| crystal | space group | system | theory | remark | result |
|---|---|---|---|---|---|
| GeSiO4 | C2, monoclinic | - | DFT-PBE | doubtful | harmonic average of the effective mass of holes over crystal directions 3.572 m0 |
| Bi2Sb2As3Br3 | Cm, monoclinic | -1.2% [010] uniaxial strain | PBE+D3(BJ) | - | V/N 28.2 Å3/atom |
| Cr2LiK3O8 | P-3m1, trigonal | - | DFT (r2SCAN) | doubtful | harmonic average of the effective mass of holes over crystal directions 3.567 m0 |
| Ti2Zr | P6/mmm, hexagonal | biaxially strained by +1% in the (0001) plane | EAM (force field) | without LO-TO splitting | ω_max(Γ) 260 cm⁻¹ |
| Sb2SeTe2 | - | two-dimensional (2D) nanosheet | hybrid DFT (HSE06) | - | electron affinity χ 4.36 eV |
| oxyvanite (trivanadium pentoxide) | - | biaxially strained by -3% in the (001) plane | CHGNet 0.3.0 (machine-learned potential) | - | E_strained − E_unstrained 8.012 meV/atom; average of the two in-plane principal stresses (tension taken as positive) -4.065 GPa |
| Na3InO2 | Pmmm, orthorhombic | - | DFT-PBE | - | formation energy -0.98 eV per atom |
| Cu3Au-type Ni3Mn | - | - | DFT (r2SCAN) | doubtful | ⟨v_F⟩ 4.205 10⁵ m/s |
| B2 MgLa | Pm-3m | - | AM05 | - | density of states N(E) averaged over approximately E_F ± 0.2 eV 0.994 states/eV per atom; ⟨v_F⟩ 3.683 10⁵ m/s |
| InS (indium(II) sulfide) | - | two-dimensional (2D) nanosheet, in the unit cell of InSe | DFT-PBE | without LO-TO splitting | ω_max(Γ) 253 cm⁻¹ |
| SnBaCs2Br5Cl | Amm2, orthorhombic | - | DFT-PBE | - | harmonic average of the effective mass of holes over crystal directions 0.345 m0 |
| PbMgSeTe | R3m | - | DFT-PBE | - | theoretical E_g (direct) 0.978 eV |